crystal & space group & case & theory & remark & result \\
\hline
CdSe & P63mc & I1 stacking fault on (0001), repeated every 53 Å & TASK on r2SCAN geometries & not checked against measurements & calculated band gap narrowing 0.009 eV; valence band edge relative to the perfect crystal's 0.001 eV; conduction band edge relative to the perfect crystal's -0.007 eV \\
the gas-phase insertion HfF4 + SiH2 → Hf(SiH2F)F3 & - & - & ωB97X-D3(BJ) & - & transition-state entropy at 298 K and 1 bar (relative to the separated reactants, singlet path, step 2 of 2) -146.0 J/(mol K); zero-point contribution to the transition-state enthalpy (relative to the separated reactants, singlet path, step 2 of 2) 14.9 kJ/mol \\
monoclinic HfO$_2$(001) slab supported on non-crystalline SiO$_2$ & - & Hf atom (bonded to 6 O at 1.90 to 2.64 Å; 2.5 Å from the defect's centre; 0.8 Å into the monoclinic HfO2 from the interface) at an O vacancy (charge +1; spin moment 1 μB; 2.6 Å into the monoclinic HfO2 from the interface) in a stack & r2SCAN ΔSCF on HSE06 geometries & atoms' shifts narrowly missed their lab check; one small model of the interface; the mean of any spin-split line; includes a move of the unpaired electrons, which photoemission may not show; the frozen core made Hf's shifts 21% too large in test molecules & core-level Hf 4f binding-energy shift (relative to the mean line inside the monoclinic HfO2 without the defect) -0.10 eV \\
dissociation of adsorbed SiClI into SiI* and Cl* on Si-terminated CoSi$_2$(111) & - & - & harmonic transition-state theory on r2SCAN+rVV10//rev-vdW-DF2 & the same calculation in rev-vdW-DF2 missed its lab check on barriers & log10 of the forward rate constant in s⁻¹ (200 °C) 4.9; log10 of the forward rate constant in s⁻¹ (300 °C) 6.3; log10 of the forward rate constant in s⁻¹ (400 °C) 7.3; log10 of the backward rate constant in s⁻¹ (300 °C, per site at unit coverages) 4.2 \\
adsorbed Rh(CH$_3$)(PF$_3$)$_2$ on Al/Rh-terminated RhAl(110) & - & - & RPBE//rev-vdW-DF2 & the same calculation in rev-vdW-DF2 missed its lab check & formation energy (against Rh(s), CH4(g), HF(g), PH3(g) and H2(g)) -2.13 eV \\
monoclinic hafnium oxide & - & $\mathrm{Se_{O}}$, on the O site with 3 Hf neighbours at a mean 2.08 Å, net spin 1 μB at charge +1 and 0 μB at charge 0 & r2SCAN + one-dimensional multiphonon theory with HSE06 coupling & it has rearranged away from the named sites; one charge is never the lowest (negative U); the host also self-traps holes; such values missed their lab check badly, and real capture can be far faster & direct multiphonon capture cross-section at 300 K (hole capture at charge 0) 6.1e-17 cm² \\
the third transition state in the aqueous cleavage of the Ge-O bond of Ge(OH)2F-OGe(OH)3 (a cluster model of GeO2) by H3PO4 & - & 3 further explicit waters, etchant at 1 mol/L, associative path; at this point: Ge-O breaks & ωB97M-V/SMD//B3LYP-D4 & - & Ge-O Wiberg bond order (bond to the leaving group) 0.07; intrinsic atomic orbital charge on the central Ge 1.84 e; intrinsic atomic orbital charge on the leaving O -0.86 e \\
peroxide defect formed by hole self-trapping (charge state +2) in amorphous In-Ga-Zn-O (In:Ga:Zn = 5:1:3) & - & on atoms within a few Å of an O site at the top of the valence band, originally bonded to Zn at 2.00 Å, In at 2.09 Å, In at 2.14 Å, Fermi level at the conduction band minimum, against the perfect film & r2SCAN & a learned potential made the glass; not checked against measurements, and a related check on crystals missed; one site in one model & formation energy (charge +2) 2.18 eV \\
aqueous-phase Si–F hydrolysis of SiH$_3$-F by H2O & - & 3 further explicit waters, in pure water, associative path & DLPNO-CCSD(T)/CBS//B3LYP-D4 plus ωB97M-V/SMD solvation & this method missed its lab check; in ωB97M-V/SMD it lies below a neighboring minimum, so is no barrier from that side & Gibbs energy of the second transition state relative to the separated reactants (2 H transfers, 25 °C) 76.8 kJ/mol; Gibbs energy of the third transition state relative to the separated reactants (Si-F breaks and 2 H transfers, 25 °C) 79.7 kJ/mol \\
two-layer SnS$_2$ in parallel orientation (bottom layer AbC, top layer BcA) & - & sites lettered from the bottom, anions in capitals & LDA & not checked against measurements & valence band maximum relative to the vacuum above -6.837 eV; conduction band minimum relative to the vacuum above -5.660 eV \\
a-In–Ga–Zn–O with cation ratio In:Ga:Zn = 3:1:2 & - & Zn atom (bonded to 4 O; 2.33 Å from the defect) at interstitial H (charge -1; as a hydroxyl; nearest metals Zn at 2.3 Å, Zn at 2.5 Å, In at 2.6 Å, In at 2.6 Å and In at 2.9 Å) & LAK on r2SCAN geometries & such values missed their lab check; a learned potential made the glass; it may ionize in a larger cell; metals trap two of the electrons, and in HSE06 such forms are almost never as stable as charge +1 & quadrupole coupling C_Q of ⁶⁷Zn 17.4 MHz \\
β-silicon nitride & - & ($\mathrm{V_{Si}}$–$\mathrm{P_{Si}}$) defect complex, charge -3 & r2SCAN & - & Bader charge of Si (mean over 2 atoms 3.1 Å from the defect's centre) 3.08 e; Bader charge of N (mean over 2 atoms 3.1 Å from the defect's centre) -2.22 e; Bader charge of Si (mean over 3 atoms 3.4 Å from the defect's centre) 3.08 e; Bader charge of Si (mean over 2 atoms 4.5 Å from the defect's centre) 3.07 e \\